First-principles data

the gas-phase ligand exchange SiH2ClCH3 + AlH3 → SiH3Cl + AlH2(CH3) by transition-state theory with Eckart tunneling on PBE0-D3(BJ)//ωB97X-D3(BJ) (remark: not checked against measurements) -> log₁₀[k_∞(100 °C)/(cm³ molec⁻¹ s⁻¹)] -23.4, log₁₀[k_∞(200 °C)/(cm³ molec⁻¹ s⁻¹)] -21.4, log₁₀[k_∞(300 °C)/(cm³ molec⁻¹ s⁻¹)] -20.0, log₁₀[k_∞(400 °C)/(cm³ molec⁻¹ s⁻¹)] -19.1
exchange reaction SiHCl3(g) + In(CH3)3(g) → SiHCl2CH3(g) + In(CH3)2Cl(g) by transition-state theory with Eckart tunneling on r2SCAN-D4//ωB97X-D3(BJ) (remark: not checked against measurements) -> log₁₀[k_∞(100 °C)/(cm³ molec⁻¹ s⁻¹)] -26.3, log₁₀[k_∞(200 °C)/(cm³ molec⁻¹ s⁻¹)] -24.0, log₁₀[k_∞(300 °C)/(cm³ molec⁻¹ s⁻¹)] -22.6, log₁₀[k_∞(400 °C)/(cm³ molec⁻¹ s⁻¹)] -21.5
gas-phase ligand exchange Ir(cod)Cp + AlH3 → IrH(cod) + AlH2Cp, cod: 1,5-cyclooctadiene by transition-state theory with Eckart tunneling on PBE0-D3(BJ)//ωB97X-D3(BJ) (remark: not checked against measurements; in ωB97M-V at 300 °C it's limited by the products' separation, so only an upper bound; one step's saddle wasn't found in DFT) -> log₁₀[k_∞(100 °C)/(cm³ molec⁻¹ s⁻¹)] -26.7, log₁₀[k_∞(200 °C)/(cm³ molec⁻¹ s⁻¹)] -22.5, log₁₀[k_∞(300 °C)/(cm³ molec⁻¹ s⁻¹)] -19.7, log₁₀[k_∞(400 °C)/(cm³ molec⁻¹ s⁻¹)] -17.8
Co(CH2CHCH2)(CO)3 + (CH3)2NNH2 → Co(CH3N(CH3)NH)(CO)3 + CH3CHCH2 (protonolysis, gas phase) by transition-state theory with Eckart tunneling on PBE0-D3(BJ)//ωB97X-D3(BJ) (remark: the same calculation in ωB97M-V missed its lab check on rates) -> log₁₀[k_∞(100 °C)/(cm³ molec⁻¹ s⁻¹)] -26.9, log₁₀[k_∞(200 °C)/(cm³ molec⁻¹ s⁻¹)] -24.7, log₁₀[k_∞(300 °C)/(cm³ molec⁻¹ s⁻¹)] -23.2, log₁₀[k_∞(400 °C)/(cm³ molec⁻¹ s⁻¹)] -22.1
the gas-phase ligand exchange GaF3 + SiCl(CH3)3 → GaClF2 + SiF(CH3)3 by transition-state theory with Eckart tunneling on CCSD(T)//ωB97X-D3(BJ) (remark: not checked against measurements; overstated, as the saddle lies below the reactants; its basis overbinds saddles with such heavy atoms, so the barrier is probably too low) -> log₁₀[k_∞(100 °C)/(cm³ molec⁻¹ s⁻¹)] -11.1, log₁₀[k_∞(200 °C)/(cm³ molec⁻¹ s⁻¹)] -11.8, log₁₀[k_∞(300 °C)/(cm³ molec⁻¹ s⁻¹)] -12.3, log₁₀[k_∞(400 °C)/(cm³ molec⁻¹ s⁻¹)] -12.6
exchange reaction GeH3CH3(g) + Al(CH3)3(g) → GeH2(CH3)2(g) + AlH(CH3)2(g) by transition-state theory with Eckart tunneling on ωB97M-V//ωB97X-D3(BJ) (remark: not checked against measurements) -> log₁₀[k_∞(100 °C)/(cm³ molec⁻¹ s⁻¹)] -29.9, log₁₀[k_∞(200 °C)/(cm³ molec⁻¹ s⁻¹)] -26.6, log₁₀[k_∞(300 °C)/(cm³ molec⁻¹ s⁻¹)] -24.5, log₁₀[k_∞(400 °C)/(cm³ molec⁻¹ s⁻¹)] -22.9
exchange reaction TiBr4(g) + In(CH3)3(g) → Ti(CH3)Br3(g) + In(CH3)2Br(g) by transition-state theory with Eckart tunneling on r2SCAN-D4//ωB97X-D3(BJ) (remark: not checked against measurements; part of the path wasn't followed, so the barrier may be higher) -> log₁₀[k_∞(100 °C)/(cm³ molec⁻¹ s⁻¹)] -16.8, log₁₀[k_∞(200 °C)/(cm³ molec⁻¹ s⁻¹)] -16.5, log₁₀[k_∞(300 °C)/(cm³ molec⁻¹ s⁻¹)] -16.3, log₁₀[k_∞(400 °C)/(cm³ molec⁻¹ s⁻¹)] -16.1
the gas-phase oxidative addition MoHCp(CO)2 + H2O → MoH2Cp(OH)(CO)2 by transition-state theory with Eckart tunneling on ωB97M-V//ωB97X-D3(BJ) (remark: this method missed its lab check on rates; may be far slower at low pressure) -> log₁₀[k_∞(100 °C)/(cm³ molec⁻¹ s⁻¹)] -18.1, log₁₀[k_∞(200 °C)/(cm³ molec⁻¹ s⁻¹)] -17.2, log₁₀[k_∞(300 °C)/(cm³ molec⁻¹ s⁻¹)] -16.6, log₁₀[k_∞(400 °C)/(cm³ molec⁻¹ s⁻¹)] -16.1